Relaxed structures from a DFT study of these cases:
- the reaction Al* + DME(g) → Al(DME)* (DME = 1,2-dimethoxyethane) at a top Al atom (originally bonded to 6 F) on α-AlF3(01-12) at its sixfold site
- the reaction Al(DME)* + 3 F* → Al vacancy + AlF3(DME)(g) (DME = 1,2-dimethoxyethane) at a top Al atom (originally bonded to 6 F) on α-AlF3(01-12) at its sixfold site
- the reaction Al* + 3 F* → Al vacancy + AlF3(g) at a top Al atom (originally bonded to 6 F) on α-AlF3(01-12) at its sixfold site
- the reaction Al* + 3 F* + DME(g) → Al vacancy + AlF3(DME)(g) (DME = 1,2-dimethoxyethane) at a top Al atom (originally bonded to 6 F) on α-AlF3(01-12) at its sixfold site
- the vacancy left by removing a top Al atom (originally bonded to 6 F) and 3 F on α-AlF3(01-12) at its sixfold site
- the etch reaction AlF3(s) + DME(g) → AlF3(DME)(g) (DME = 1,2-dimethoxyethane) of bulk AlF3 (R-3c)
- a top Al atom (originally bonded to 6 F) carrying 1 DME (DME = 1,2-dimethoxyethane) on α-AlF3(01-12) at its sixfold site

They can include metastable forms and reference structures, such as a clean host or a free molecule. Learned potentials proposed many of the starting structures, and made any amorphous part.

A slab (Al48C4F144H10O2), relaxed in r2SCAN+rVV10 with the first 56 atoms held:
208
Lattice="13.872 0 0 0.5614 13.8607 0 0 0 30" pbc="T T F"
F 6.68 0.451 6
F 13.616 0.451 6.001
F 3.353 3.916 6
F 10.285 3.914 6.001
F 6.958 7.379 6.001
F 13.898 7.383 6
F 3.633 10.847 6
F 10.57 10.849 6
F 1.965 0.369 7.363
F 8.901 0.369 7.363
F 3.991 1.794 7.396
F 10.927 1.794 7.397
F 5.574 3.834 7.363
F 12.509 3.834 7.362
F 0.663 5.26 7.395
F 7.6 5.259 7.396
F 2.246 7.3 7.363
F 9.181 7.299 7.362
F 4.272 8.725 7.396
F 11.207 8.725 7.395
F 5.854 10.765 7.363
F 12.791 10.765 7.363
F 0.944 12.19 7.396
F 7.88 12.19 7.396
Al 0.153 0.141 7.579
Al 7.089 0.141 7.579
Al 3.762 3.606 7.579
Al 10.697 3.606 7.58
Al 0.434 7.072 7.579
Al 7.37 7.071 7.579
Al 4.042 10.536 7.579
Al 10.978 10.537 7.579
Al 3.605 0.18 7.966
Al 10.541 0.18 7.967
Al 0.277 3.646 7.966
Al 7.214 3.645 7.967
Al 3.886 7.111 7.966
Al 10.822 7.111 7.965
Al 0.559 10.576 7.966
Al 7.494 10.576 7.966
F 6.93 1.913 8.076
F 13.866 1.913 8.076
F 2.002 3.298 8.083
F 8.938 3.297 8.086
F 3.603 5.378 8.076
F 10.539 5.378 8.075
F 5.611 6.763 8.085
F 12.546 6.763 8.082
F 7.211 8.843 8.075
F 14.147 8.843 8.077
F 2.283 10.227 8.084
F 9.219 10.228 8.083
F 3.883 12.308 8.076
F 10.819 12.308 8.077
F 5.891 13.693 8.084
F 12.827 13.693 8.084
F 4.147 3.336 9.415
F 0.815 6.805 9.416
F 7.744 6.808 9.424
F 4.424 10.27 9.423
F 11.358 10.26 9.413
F 8.022 13.732 9.415
F 11.048 3.362 9.472
F 1.073 13.746 9.458
F 3.31 0.604 9.617
F 10.247 0.613 9.61
F 6.921 4.077 9.617
F 13.84 4.057 9.613
F 3.569 7.543 9.613
F 10.504 7.517 9.617
F 7.172 11.004 9.612
F 14.115 10.997 9.615
F 2.138 4.066 10.845
F 5.468 0.609 10.903
F 0.685 1.999 10.924
F 7.605 2.019 10.877
F 4.275 5.488 10.873
F 5.73 7.539 10.876
F 12.668 7.531 10.863
F 0.948 8.943 10.875
F 7.874 8.952 10.877
F 2.414 10.99 10.871
F 9.34 10.996 10.868
F 4.582 12.41 10.885
F 11.496 12.401 10.85
F 12.403 0.581 10.982
F 9.069 4.068 10.962
F 11.205 5.474 10.95
Al 7.214 0.279 11.126
Al 3.878 3.744 11.128
Al 0.544 7.202 11.13
Al 7.482 7.211 11.14
Al 4.162 10.675 11.136
Al 11.097 10.667 11.122
Al 0.294 0.265 11.214
Al 10.672 0.268 11.327
Al 0.423 3.741 11.343
Al 10.825 3.732 11.252
Al 4.018 7.213 11.346
Al 0.698 10.666 11.344
Al 7.627 10.678 11.341
Al 3.753 0.281 11.353
Al 7.35 3.753 11.355
Al 10.955 7.205 11.355
F 3.494 2.043 11.617
F 10.417 2.008 11.631
F 5.593 3.421 11.59
F 12.56 3.39 11.61
F 7.085 5.52 11.616
F 14.036 5.511 11.594
F 2.266 6.891 11.609
F 9.193 6.902 11.619
F 3.772 8.98 11.618
F 10.701 8.979 11.598
F 12.812 10.345 11.611
F 5.875 10.353 11.62
F 7.375 12.441 11.613
F 14.326 12.412 11.631
F 2.587 13.778 11.608
F 9.479 13.789 11.565
F 6.987 0.747 12.884
F 3.593 4.215 12.866
F 7.16 7.685 12.88
F 14.106 7.676 12.865
F 10.776 11.145 12.859
F 3.844 11.151 12.879
F 0.095 0.644 12.969
F 0.89 3.528 13.031
F 10.583 4.109 12.997
F 4.155 0.014 13.08
F 7.667 3.486 13.077
F 4.408 6.944 13.068
F 11.355 6.985 13.063
F 1.109 10.383 13.067
F 8.012 10.388 13.062
F 11.471 13.762 13.057
F 12.716 4.187 14.29
F 8.181 12.531 14.33
F 11.134 2.02 14.351
F 4.307 2.153 14.42
F 0.981 5.638 14.428
F 2.39 7.608 14.399
F 9.311 7.624 14.401
F 4.539 9.088 14.397
F 11.51 9.076 14.388
F 6.005 11.038 14.44
F 12.946 11.049 14.357
Al 7.306 0.395 14.535
F 2.176 0.657 14.499
Al 3.974 3.894 14.519
F 5.713 4.136 14.476
F 7.846 5.636 14.473
Al 0.645 7.354 14.51
Al 7.58 7.371 14.526
Al 4.256 10.817 14.519
Al 11.208 10.787 14.487
F 1.283 12.5 14.466
Al 0.435 0.396 14.73
Al 10.851 0.347 14.823
F 9.057 0.574 14.791
Al 11.006 3.839 14.794
Al 0.53 3.893 14.85
Al 3.917 0.418 14.909
Al 7.491 3.87 14.912
Al 4.143 7.342 14.899
Al 11.085 7.322 14.898
Al 0.829 10.786 14.881
Al 7.782 10.799 14.884
F 13.131 13.855 14.915
F 0.16 2.128 14.956
F 9.227 3.521 15.025
F 5.701 0.032 15.095
F 7.139 2.039 15.113
F 2.361 3.537 15.073
F 3.826 5.548 15.125
F 10.722 5.597 15.067
F 12.901 7.027 15.102
F 5.944 7.058 15.107
F 0.518 9 15.122
F 2.638 10.491 15.147
F 9.579 10.476 15.069
F 4.145 12.461 15.149
F 7.445 9.019 15.157
F 11.086 12.416 15.182
F 11.412 3.457 16.387
F 3.732 0.814 16.525
F 0.347 4.221 16.476
F 7.223 4.182 16.531
F 3.846 7.781 16.481
F 10.81 7.823 16.467
F 14.301 11.158 16.475
F 7.552 11.3 16.462
O 0.459 0.306 16.663
O 10.92 0.616 16.71
H 9.298 1.891 16.81
H 2.558 12.816 16.854
H 13.053 1.917 16.979
H 12.786 12.932 17.187
C 13.274 0.951 17.435
C 12.019 0.089 17.523
C 9.95 1.365 17.497
C 1.896 13.37 17.506
H 1.915 0.187 18.128
H 9.393 0.658 18.113
H 10.479 2.104 18.091
H 1.292 12.674 18.083
H 13.694 1.133 18.423
H 11.637 0.051 18.542

A slab (Al48C4F144H10O2), relaxed in r2SCAN+rVV10 with the first 56 atoms held:
208
Lattice="13.872 0 0 0.5614 13.8607 0 0 0 30" pbc="T T F"
F 6.68 0.451 6
F 13.616 0.451 6.001
F 3.353 3.916 6
F 10.285 3.914 6.001
F 6.958 7.379 6.001
F 13.898 7.383 6
F 3.633 10.847 6
F 10.57 10.849 6
F 1.965 0.369 7.363
F 8.901 0.369 7.363
F 3.991 1.794 7.396
F 10.927 1.794 7.397
F 5.574 3.834 7.363
F 12.509 3.834 7.362
F 0.663 5.26 7.395
F 7.6 5.259 7.396
F 2.246 7.3 7.363
F 9.181 7.299 7.362
F 4.272 8.725 7.396
F 11.207 8.725 7.395
F 5.854 10.765 7.363
F 12.791 10.765 7.363
F 0.944 12.19 7.396
F 7.88 12.19 7.396
Al 0.153 0.141 7.579
Al 7.089 0.141 7.579
Al 3.762 3.606 7.579
Al 10.697 3.606 7.58
Al 0.434 7.072 7.579
Al 7.37 7.071 7.579
Al 4.042 10.536 7.579
Al 10.978 10.537 7.579
Al 3.605 0.18 7.966
Al 10.541 0.18 7.967
Al 0.277 3.646 7.966
Al 7.214 3.645 7.967
Al 3.886 7.111 7.966
Al 10.822 7.111 7.965
Al 0.559 10.576 7.966
Al 7.494 10.576 7.966
F 6.93 1.913 8.076
F 13.866 1.913 8.076
F 2.002 3.298 8.083
F 8.938 3.297 8.086
F 3.603 5.378 8.076
F 10.539 5.378 8.075
F 5.611 6.763 8.085
F 12.546 6.763 8.082
F 7.211 8.843 8.075
F 14.147 8.843 8.077
F 2.283 10.227 8.084
F 9.219 10.228 8.083
F 3.883 12.308 8.076
F 10.819 12.308 8.077
F 5.891 13.693 8.084
F 12.827 13.693 8.084
F 4.141 3.339 9.416
F 0.813 6.805 9.42
F 7.745 6.81 9.419
F 4.423 10.271 9.421
F 11.361 10.259 9.412
F 1.104 13.723 9.411
F 11.05 3.36 9.475
F 8.011 13.752 9.459
F 3.315 0.611 9.617
F 10.226 0.605 9.609
F 6.922 4.058 9.619
F 13.84 4.073 9.612
F 3.563 7.545 9.611
F 10.504 7.517 9.617
F 7.175 10.999 9.614
F 14.111 11.003 9.613
F 11.512 12.397 10.849
F 12.402 0.583 10.858
F 0.686 2.009 10.862
F 7.606 2.009 10.946
F 2.129 4.07 10.857
F 4.268 5.493 10.869
F 5.726 7.546 10.868
F 12.669 7.526 10.861
F 0.942 8.948 10.876
F 7.876 8.949 10.879
F 2.409 10.997 10.868
F 9.344 10.99 10.868
F 4.56 12.417 10.877
F 5.475 0.605 10.966
F 9.073 4.062 10.959
F 11.204 5.47 10.958
Al 0.28 0.277 11.116
Al 3.876 3.75 11.128
Al 0.543 7.203 11.135
Al 7.479 7.211 11.134
Al 4.162 10.678 11.132
Al 11.096 10.668 11.118
Al 7.23 0.27 11.216
Al 3.748 0.289 11.349
Al 10.689 0.264 11.325
Al 0.42 3.742 11.347
Al 10.823 3.727 11.258
Al 4.015 7.219 11.343
Al 0.696 10.674 11.34
Al 7.63 10.673 11.345
Al 7.348 3.753 11.356
Al 10.953 7.204 11.351
F 10.439 1.998 11.639
F 3.483 2.051 11.613
F 5.584 3.431 11.593
F 12.563 3.385 11.608
F 7.078 5.525 11.592
F 14.041 5.508 11.616
F 2.263 6.896 11.61
F 9.192 6.902 11.615
F 3.766 8.984 11.613
F 10.706 8.981 11.596
F 5.874 10.352 11.619
F 12.813 10.353 11.615
F 7.382 12.419 11.632
F 14.325 12.438 11.612
F 2.552 13.815 11.602
F 9.519 13.768 11.606
F 13.831 0.745 12.852
F 3.562 4.226 12.86
F 7.149 7.676 12.872
F 14.105 7.682 12.871
F 3.845 11.154 12.87
F 10.776 11.159 12.856
F 7.042 0.647 12.986
F 10.6 4.084 13.012
F 4.096 0.008 13.068
F 0.846 3.466 13.055
F 7.679 3.545 13.064
F 4.398 6.948 13.066
F 11.365 6.988 13.053
F 1.101 10.397 13.06
F 8.02 10.379 13.073
F 11.648 13.793 13.051
F 2.13 0.661 14.422
F 11.243 2.034 14.439
F 4.273 2.165 14.424
F 12.713 4.127 14.365
F 5.691 4.179 14.42
F 0.949 5.628 14.433
F 2.379 7.601 14.408
F 9.308 7.643 14.361
F 4.538 9.092 14.391
F 11.51 9.081 14.356
F 6.001 11.045 14.443
F 12.959 11.042 14.373
F 1.261 12.54 14.373
F 8.198 12.495 14.427
Al 0.404 0.414 14.476
Al 3.965 3.909 14.507
F 7.859 5.645 14.499
Al 0.634 7.356 14.52
Al 7.578 7.367 14.516
Al 4.254 10.823 14.513
Al 11.219 10.787 14.475
F 9.141 0.606 14.596
Al 7.347 0.382 14.739
Al 10.888 0.364 14.835
Al 10.968 3.853 14.835
Al 3.884 0.409 14.884
Al 0.532 3.877 14.894
Al 7.469 3.873 14.893
Al 4.139 7.347 14.9
Al 11.072 7.336 14.878
Al 0.844 10.796 14.883
Al 7.771 10.784 14.891
F 5.629 0.032 15.029
F 7.072 2.105 15.002
F 9.202 3.506 15.014
F 10.702 5.62 15.032
F 12.657 0.018 15.077
F 0.235 2.036 15.111
F 2.35 3.549 15.071
F 3.808 5.556 15.132
F 12.887 7.04 15.107
F 5.939 7.057 15.096
F 0.514 9.011 15.134
F 7.447 9.007 15.149
F 2.631 10.485 15.106
F 9.602 10.497 15.108
F 11.141 12.436 15.145
F 4.101 12.46 15.133
F 10.781 7.854 16.441
F 3.633 0.802 16.493
F 11.275 3.577 16.463
F 0.353 4.219 16.513
F 7.139 4.172 16.51
F 3.85 7.794 16.481
F 7.502 11.181 16.502
F 0.524 11.268 16.456
H 9.504 12.534 16.542
O 7.64 0.25 16.638
O 10.78 0.663 16.747
H 12.544 1.765 16.776
H 6.06 1.493 17.094
C 9.218 13.297 17.253
C 11.967 1.158 17.456
C 6.652 0.733 17.589
C 9.823 0.233 17.756
H 12.517 0.293 17.828
H 6.588 13.756 17.894
H 8.763 12.778 18.097
H 9.496 1.137 18.274
H 11.628 1.803 18.261
H 7.175 1.177 18.434
H 10.937 13.462 18.458

A slab (Al48C4F144H10O2), relaxed in r2SCAN+rVV10 with the first 56 atoms held:
208
Lattice="13.872 0 0 0.5614 13.8607 0 0 0 30" pbc="T T F"
F 6.68 0.451 6
F 13.616 0.451 6.001
F 3.353 3.916 6
F 10.285 3.914 6.001
F 6.958 7.379 6.001
F 13.898 7.383 6
F 3.633 10.847 6
F 10.57 10.849 6
F 1.965 0.369 7.363
F 8.901 0.369 7.363
F 3.991 1.794 7.396
F 10.927 1.794 7.397
F 5.574 3.834 7.363
F 12.509 3.834 7.362
F 0.663 5.26 7.395
F 7.6 5.259 7.396
F 2.246 7.3 7.363
F 9.181 7.299 7.362
F 4.272 8.725 7.396
F 11.207 8.725 7.395
F 5.854 10.765 7.363
F 12.791 10.765 7.363
F 0.944 12.19 7.396
F 7.88 12.19 7.396
Al 0.153 0.141 7.579
Al 7.089 0.141 7.579
Al 3.762 3.606 7.579
Al 10.697 3.606 7.58
Al 0.434 7.072 7.579
Al 7.37 7.071 7.579
Al 4.042 10.536 7.579
Al 10.978 10.537 7.579
Al 3.605 0.18 7.966
Al 10.541 0.18 7.967
Al 0.277 3.646 7.966
Al 7.214 3.645 7.967
Al 3.886 7.111 7.966
Al 10.822 7.111 7.965
Al 0.559 10.576 7.966
Al 7.494 10.576 7.966
F 6.93 1.913 8.076
F 13.866 1.913 8.076
F 2.002 3.298 8.083
F 8.938 3.297 8.086
F 3.603 5.378 8.076
F 10.539 5.378 8.075
F 5.611 6.763 8.085
F 12.546 6.763 8.082
F 7.211 8.843 8.075
F 14.147 8.843 8.077
F 2.283 10.227 8.084
F 9.219 10.228 8.083
F 3.883 12.308 8.076
F 10.819 12.308 8.077
F 5.891 13.693 8.084
F 12.827 13.693 8.084
F 4.143 3.335 9.414
F 0.815 6.805 9.416
F 7.743 6.809 9.423
F 4.423 10.268 9.424
F 11.359 10.263 9.414
F 8.027 13.726 9.41
F 11.048 3.362 9.473
F 1.071 13.75 9.463
F 3.306 0.603 9.616
F 10.25 0.616 9.61
F 6.916 4.083 9.613
F 13.838 4.053 9.615
F 3.568 7.541 9.613
F 10.504 7.52 9.616
F 7.176 11.006 9.612
F 14.12 10.996 9.618
F 2.133 4.062 10.849
F 5.465 0.602 10.897
F 0.684 1.999 10.939
F 7.602 2.018 10.858
F 4.272 5.484 10.876
F 11.203 5.475 10.95
F 5.73 7.534 10.872
F 12.669 7.533 10.862
F 0.95 8.944 10.881
F 7.879 8.951 10.873
F 2.416 10.989 10.885
F 9.345 11 10.874
F 4.582 12.407 10.884
F 11.5 12.405 10.85
F 12.408 0.589 10.989
F 9.067 4.07 10.958
Al 7.216 0.279 11.116
Al 3.875 3.74 11.126
Al 0.545 7.203 11.131
Al 7.482 7.21 11.139
Al 4.166 10.672 11.138
Al 11.101 10.67 11.125
Al 0.295 0.265 11.225
Al 3.751 0.277 11.349
Al 10.676 0.272 11.326
Al 0.418 3.741 11.347
Al 10.821 3.735 11.253
Al 7.347 3.752 11.347
Al 4.018 7.21 11.345
Al 7.632 10.677 11.34
Al 10.954 7.208 11.352
Al 0.699 10.667 11.352
F 3.495 2.038 11.615
F 10.415 2.011 11.633
F 5.589 3.419 11.586
F 12.555 3.395 11.616
F 7.085 5.518 11.617
F 14.035 5.511 11.595
F 2.266 6.888 11.609
F 9.193 6.902 11.618
F 3.776 8.976 11.619
F 10.7 8.982 11.597
F 5.881 10.349 11.617
F 12.814 10.345 11.615
F 7.378 12.441 11.612
F 14.323 12.414 11.636
F 2.585 13.775 11.608
F 9.482 13.793 11.568
F 6.977 0.756 12.862
F 3.577 4.203 12.863
F 7.155 7.689 12.875
F 14.109 7.671 12.867
F 3.862 11.143 12.881
F 10.798 11.152 12.864
F 0.114 0.642 12.993
F 0.87 3.531 13.044
F 10.578 4.108 13.001
F 4.129 0.01 13.081
F 7.667 3.467 13.062
F 4.408 6.937 13.066
F 11.358 6.983 13.056
F 1.089 10.388 13.08
F 8.023 10.388 13.061
F 11.501 13.779 13.053
F 12.698 4.189 14.333
F 8.22 12.533 14.325
F 11.167 2.036 14.389
F 4.293 2.136 14.438
F 5.706 4.121 14.428
F 0.977 5.633 14.439
F 7.846 5.632 14.446
F 2.395 7.598 14.403
F 9.309 7.633 14.387
F 4.567 9.076 14.406
F 11.518 9.08 14.361
F 6.023 11.04 14.436
Al 7.318 0.398 14.503
Al 3.97 3.881 14.511
Al 0.646 7.351 14.514
Al 7.581 7.368 14.52
Al 4.275 10.805 14.521
Al 11.212 10.791 14.498
F 12.951 11.055 14.456
F 1.269 12.496 14.484
F 2.176 0.658 14.592
F 9.069 0.616 14.699
Al 0.428 0.388 14.762
Al 10.849 0.356 14.819
Al 10.974 3.855 14.805
Al 3.938 0.379 14.916
Al 0.518 3.895 14.86
Al 7.473 3.865 14.894
Al 4.151 7.33 14.899
Al 11.083 7.335 14.885
Al 0.861 10.775 14.912
Al 7.795 10.797 14.882
F 13.124 13.856 14.935
F 0.157 2.13 14.99
F 9.202 3.511 15.01
F 6.281 13.852 15.038
F 7.123 2.028 15.114
F 2.357 3.533 15.085
F 3.834 5.532 15.119
F 10.697 5.615 15.054
F 5.951 7.041 15.102
F 12.896 7.024 15.095
F 0.519 8.99 15.128
F 2.658 10.458 15.117
F 9.589 10.463 15.075
F 4.145 12.443 15.149
F 7.446 9.016 15.157
F 11.051 12.436 15.162
F 11.295 3.517 16.429
F 3.872 0.763 16.545
F 0.346 4.226 16.491
F 7.173 4.207 16.501
F 3.865 7.75 16.486
F 10.807 7.847 16.45
F 0.553 11.116 16.527
F 7.574 11.312 16.457
O 0.441 0.29 16.713
O 10.852 0.605 16.733
H 2.045 1.581 16.885
H 12.418 1.941 17.038
H 8.846 0.327 17.096
H 13.335 12.827 17.059
H 9.403 2.046 17.191
C 9.631 1.006 17.418
C 12.07 1.002 17.467
C 1.195 1.28 17.479
C 13.687 13.769 17.466
H 0.563 2.139 17.698
H 1.55 0.789 18.384
H 9.78 0.868 18.486
H 11.736 1.209 18.48
H 14.039 13.576 18.48
